A Ga atom (bonded to 4 O; 3.83 Å from the defect) at an O vacancy (charge +2; the missing O was bonded to 2 Ga and 1 Zn; nearest metals Ga at 2.3 Å, Zn at 2.6 Å, Ga at 3.0 Å, Ga at 3.4 Å and Zn at 3.4 Å) in amorphous InGaZnO4 was studied in HSE06 on r2SCAN geometries (remark: such values missed their lab check; a learned potential made the glass), where its NQCC C_Q for Ga-71 equals 12.7 MHz.
Within DFT (PBEsol), the band of the O-H stretch of weakly hydrogen-bonded OH bonded to two Al (one mode per cell) at the reacting site after the step O-H* + HfI4 → O-HfI3* + HI on hydroxylated alpha-Al2O3 (0001) carrying 15.3 × 10¹⁴ bridging OH/cm² (simulation cell of 1.4 nm²) (remark: not checked against measurements; the product may have lower forms; rough, from few k-points) is found to have an I_IR per cell (in-plane, x + y) of 180 km/mol.
Within LDA on rescaled PBEsol geometries, the step along [001] on the (110) surface of Cu (space group Fm-3m) (unreconstructed, one layer high) (remark: the same calculation in r2SCAN+rVV10 missed its lab check) is found to have an isolated-ledge energy per unit length extrapolated from vicinal surfaces with 3.8–13.9 Å wide terraces of 48.2 meV/Å.
a (001) slab of ZrO2 in the monoclinic P21/c phase between shorted W(110) capacitor plates (8 cation planes thick, clamped to the polar phase's lattice, twofold axis a along the polar phase's long axis, bcc W strained to fit the film, abrupt single-domain model) was studied in RPBE on r2SCAN+rVV10 geometries (remark: the same calculation in HSE06 missed its lab check), where its average electron Schottky barrier of the top and bottom interfaces equals 0.75 eV and its mean Schottky barrier for holes at the two interfaces equals 3.00 eV.
A Sb substitutional on Ta in Aurivillius-phase SBT (space group Cmc2_1) was studied in hybrid DFT (HSE06) (remark: this charge state isn't settled), where its shortest Sb–O separation, defect charge +2 equals 1.88 Å, its Sb off-site displacement, q = +2 equals 0.27 Å, its shortest Sb–O separation, defect charge 0 equals 1.93 Å, its Sb off-site displacement, q = 0 equals 0.04 Å, its shortest Sb–O separation, defect charge -2 equals 2.02 Å and its Sb off-site displacement, q = -2 equals 0.16 Å.
H on N's site in ScAl7N8 (space group Cm) (an ordered alloy, on the 4b site with 3 Al + 1 Sc neighbours at a mean 1.91 Å) was studied in DFT (r2SCAN), where its shortest H–Al separation, defect charge -2 equals 1.75 Å and its H off-site displacement, q = -2 equals 1.29 Å.
the Si + Rh system (two neutral atoms in free space) (most stable electronic state found) was studied in scalar-relativistic r2SCAN, where its energy of the next electron configuration found above the lowest at 0.9 Å separation equals 0.46 eV, its energy of the next electron configuration found above the lowest at 1 Å separation equals 0.37 eV, its energy of the next electron configuration found above the lowest at 1.1 Å separation equals 0.04 eV, its energy of the next electron configuration found above the lowest at 1.2 Å separation equals 0.38 eV, its energy of the next electron configuration found above the lowest at 1.3 Å separation equals 0.72 eV and its energy of the next electron configuration found above the lowest at 1.4 Å separation equals 0.98 eV.
an isolated pair of neutral Se and Xe atoms (lowest electronic state found, relative to the separate atoms) was studied in scalar-relativistic PBE0 (remark: not checked against measurements), where its energy relative to the separated atoms at R = 0.7 Å equals 908.8 eV, its energy relative to the separated atoms at R = 0.8 Å equals 553.7 eV, its energy relative to the separated atoms at R = 0.9 Å equals 346.4 eV, its energy relative to the separated atoms at R = 1 Å equals 225.6 eV, its energy relative to the separated atoms at R = 1.1 Å equals 151.7 eV and its energy relative to the separated atoms at R = 1.2 Å equals 103.7 eV.